According to r²SCAN, orthorhombic Ca₃Ta₂O₈ (calcium tantalum oxide) (Cmce) (at 300 K) has a lattice heat conductivity of 4.5 W m⁻¹ K⁻¹, a phonon thermal conductivity of the isotopically pure crystal of 4.5 W m⁻¹ K⁻¹, a polycrystalline lattice thermal conductivity (100 nm grain size) of 2.9 W m⁻¹ K⁻¹, a phonon thermal diffusivity of 2.1 mm²/s, an isochoric volumetric heat capacity of 2.12 MJ/(m³ K) and a heat-capacity-weighted anharmonic linewidth (% of frequency) of 2.2.